Calculated properties

r2SCAN predicts that alpha-BiFeO3 has a shear modulus of 37 GPa and an elastic modulus of 99 GPa. r2SCAN+U predicts that CdMn2UO6 (space group R3, #146) has a shear modulus of 42 GPa and an elastic modulus of 115 GPa. r2SCAN predicts that Zr2Mn3Ga (space group P6_3/mmc, #194) has a shear modulus of 70 GPa and an elastic modulus of 166 GPa. r2SCAN predicts that Zn2AsN3 (space group Imm2, #44) has a shear modulus of 85 GPa and an elastic modulus of 219 GPa. r2SCAN gives AmCo2 (space group I41/amd) a shear modulus of 28 GPa and an elastic modulus of 77 GPa. r2SCAN gives NiPd5 (space group P-3m1) a shear modulus of 65 GPa and an elastic modulus of 174 GPa. r2SCAN predicts that FeCoAl2 (space group P4/mmm, #123) has a shear modulus of 107 GPa and an elastic modulus of 260 GPa. r2SCAN predicts that Y2MgAl4TiO12 (space group Pm, #6) has a shear modulus of 114 GPa and an elastic modulus of 290 GPa. r2SCAN+U gives Fe6InRh5O18 (space group P3, #143) a shear modulus of 80 GPa and an elastic modulus of 215 GPa. r2SCAN predicts that Co3Cu5 (space group R-3m, #166) has a shear modulus of 69 GPa and an elastic modulus of 184 GPa. r2SCAN gives Mn3MoO6 (space group R3, #146) a shear modulus of 51 GPa and an elastic modulus of 136 GPa. r2SCAN predicts that Pr2Co2Al (space group Immm, #71) has a shear modulus of 23 GPa and an elastic modulus of 61 GPa. PBEsol predicts that W3Mo3Co4Be2C2 (space group F-43m, #216) has a shear modulus of 160 GPa and an elastic modulus of 409 GPa. r2SCAN+U predicts that Fe7RuO12 (space group P1) has a shear modulus of 84 GPa and an elastic modulus of 223 GPa. r2SCAN predicts that MgGa6GeAs8 (space group F-43m) has a shear modulus of 39 GPa and an elastic modulus of 97 GPa. r2SCAN gives Hf2MnIn (space group P4/mmm) a shear modulus of 59 GPa and an elastic modulus of 154 GPa. r2SCAN gives HfNb2S (space group P4/nmm, #129) a shear modulus of 46.5 GPa and an elastic modulus of 118 GPa. r2SCAN+U gives Na2GaMoO4 (space group R-3m, #166) a shear modulus of 66 GPa and an elastic modulus of 168 GPa. r2SCAN predicts that NbFeB2 (space group Pnma, #62) has a shear modulus of 187 GPa and an elastic modulus of 451 GPa. r2SCAN gives MnCoAl2 (space group P42/mmc) a shear modulus of 85 GPa and an elastic modulus of 203 GPa. r2SCAN+U predicts that RbVP2O7 (space group P2_1/c, #14) has a shear modulus of 42 GPa and an elastic modulus of 103 GPa. r2SCAN gives Li2BeCl4 (space group I-42m, #121) a shear modulus of 8 GPa and an elastic modulus of 21 GPa. r2SCAN predicts that calcium ferrite-type SrSc2O4 has a shear modulus of 90 GPa and an elastic modulus of 227 GPa. r2SCAN predicts that Fe3Al8 (space group C2/c, #15) has a shear modulus of 93 GPa and an elastic modulus of 220 GPa.